DFT results

Q: What does GGA-PBEsol give for a 2D form of Sb₆SSe₄Te₄ (remark: doubtful)?
A: The ionization energy is 5.26 eV.